Computed values

crystal	theory	remark	result
Pt (110) on a MoGe₂ (001) substrate	r²SCAN+rVV10	-	work of separation 4.47 J/m²; shortest distance across 2.38 Å; contact potential 1.16 eV
Li (111) on a NbIr (101) substrate	r²SCAN+rVV10	-	work of separation 2.10 J/m²; shortest distance across 2.57 Å; contact potential -1.49 eV
BaMgF₄ (010) on a LaSeF (101̄4) substrate, fit 2	r²SCAN+rVV10	-	work of separation 0.775 J/m²; shortest distance across 2.43 Å; interface dipole 0.321 eV
Im-3m Mo(110) on Pmmn Ag3Sn(100)	r²SCAN+rVV10	-	work of separation 3.15 J/m²; shortest distance across 2.80 Å; contact potential 0.157 eV
Fd-3m YNi2(111) on Fm-3m Pt(111), fit 2	r²SCAN+rVV10	-	work of separation 4.58 J/m²; shortest distance across 2.62 Å; contact potential -2.06 eV
Pt (100) on a TaN (101̄0) (P6̄m2) substrate, fit 2	r²SCAN+rVV10	-	work of separation 2.75 J/m²; shortest distance across 2.04 Å; contact potential 0.421 eV
BaI₂ (100) on a Bi₂TeO₆ (010) substrate, fit 2	r²SCAN+rVV10	-	work of separation 0.809 J/m²; shortest distance across 2.76 Å; interface dipole 0.400 eV
SrMg₂Bi₂ (0001) on an InP (111)B substrate	r²SCAN+rVV10	-	work of separation 1.18 J/m²; shortest distance across 2.52 Å; interface dipole -1.01 eV
monoclinic Ga₂O₃ (100) on a Nb₂Se₉ (010) substrate	r²SCAN+rVV10	-	work of separation 0.325 J/m²; shortest distance across 2.55 Å; interface dipole 0.471 eV
NbRu (101) on a GeSe (100) substrate	r²SCAN+rVV10	this method failed a lab check: work of separation	work of separation 2.22 J/m²
cubic HfO₂ (110) on a triclinic HfZrO₄ (001) [baddeleyite (001)] substrate	r²SCAN+rVV10	-	work of separation 2.01 J/m²; shortest distance across 1.93 Å; interface dipole -1.27 eV
CaO (100) on a Si₃Ge (110) [diamond structure (100)] substrate	r²SCAN+rVV10	-	work of separation 1.34 J/m²; shortest distance across 1.75 Å; interface dipole -3.27 eV